According to r²SCAN, interstitial N paired with interstitial O in Cu (Fm-3m) (108-site supercell, 2.67 Å apart, sharing 2 host neighbours, N beside 6 Cu, O beside 6 Cu) has a relaxation volume difference ΔΩ_rel (pair minus sum of isolated defects) of -0.6 Å3, a maximum displacement d_max of the host atoms of 0.25 Å, a q_Bader(N) of -1.20 e, a d_min(N-Cu) of 1.91 Å, a q_Bader(O) of -1.14 e and a d_min(O-Cu) of 1.94 Å.